When a (011)-oriented surface of triclinic scandium thiophosphate (P-1) is calculated with r2SCAN+rVV10, the surface energy is 0.21 J/m2.

We ran DFT (r2SCAN) on the (311) surface of Ir2MnGa (Fm-3m) and found that its surface energy is 2.45 J/m2.

We ran DFT (r2SCAN) on a (0001)-oriented surface of rhombohedral In₆O₁₂W (R-3) and found that its surface energy is 0.78 J/m2.

When a (001)-oriented surface of monoclinic Al₃CGeN₃ (Pm) is calculated with DFT (r2SCAN) (remark: may be polar), the surface energy is 2.02 J/m2.

When a (20-23)-oriented surface of hexagonal Mn₃SiW₂ (P6₃/mmc) is calculated with DFT (r2SCAN), the surface energy is 2.92 J/m2.

When a (111)-oriented surface of orthorhombic germanium diselenide (Fdd2) is calculated with DFT (r2SCAN), the surface energy is 0.15 J/m2.

When the (110) surface of Ta4W (I4/m) is calculated with DFT (PBEsol), the surface energy is 2.91 J/m2.

When the (10-12) surface of BaSr2O3 (P-3m1) is calculated with DFT (r2SCAN), the surface energy is 0.52 J/m2.

We ran r2SCAN+rVV10 on a (110)-oriented surface of pseudowollastonite-type strontium metasilicate and found that its surface energy is 0.98 J/m2.

When a (118)-oriented surface of tetragonal AlGaMg (I4₁/amd) is calculated with DFT (r2SCAN), the surface energy is 0.64 J/m2.

We ran r2SCAN+rVV10 on the (111) surface of Ni4Be3Ge (P4/mmm) (no spin) and found that its surface energy is 2.33 J/m2.

When a (001)-oriented surface of orthorhombic Cu₂GeSSe₂ (Cmc2₁) is calculated with r2SCAN+rVV10 (remark: may be polar), the surface energy is 0.49 J/m2.

We ran DFT (r2SCAN) on the (100) surface of Ag2SnSe2S (Cmc21) and found that its surface energy is 0.14 J/m2.

We ran DFT (r2SCAN) on a (411)-oriented surface of tetragonal Au₄Pd₄Sc (I4/mmm) and found that its surface energy is 1.35 J/m2.

We ran DFT (r2SCAN) on a (110)-oriented surface of cubic Cd₃OTi₃ (Fd-3m) and found that its surface energy is 0.95 J/m2.

We ran DFT (r2SCAN) on the (01-12) surface of Ca2Mg2Al15 (R-3m) and found that its surface energy is 0.77 J/m2.